DFT results

When the 10 O atoms (those within 4 Å of the defect) at an O vacancy holding one H (charge +1; as H on metal; the missing O was bonded to 2 In and 1 Zn; nearest metals In at 1.7 Å, In at 2.4 Å, Ga at 3.1 Å, Zn at 3.3 Å and In at 3.6 Å) in InGaZnO$_4$ in a low-density amorphous state at 4.75 g/cm³ is calculated with r2SCAN meta-GGA (remark: not checked against measurements; a learned potential made the glass; without the cell's charged background, about 0.2 eV higher per unit of positive charge), the average initial-state O 1s BE shift vs. the same atoms in the defect-free cell is 0.03 eV. When the model's 11 O atoms bonded to two Hf and one Ta in the amorphous HfO2 in a stack of amorphous HfO$_2$ sandwiched between TaN(001) electrodes is calculated with PBEsol on r2SCAN geometries (remark: atoms' shifts narrowly missed their lab check; one small model of the interface; the shift's zero is unsure by a few tenths of an eV), the mean O 1s binding energy shift in the initial-state approximation, relative to the average binding energy in amorphous HfO$_2$ at 3–5.5 Å from the metal is -0.03 eV, the lowest O 1s binding energy shift in the initial-state approximation, relative to the average binding energy in amorphous HfO$_2$ at 3–5.5 Å from the metal is -0.31 eV and the O 1s ΔBE (initial state, max) vs. the a-HfO$_2$ average at 3–5.5 Å from the metal is 0.17 eV.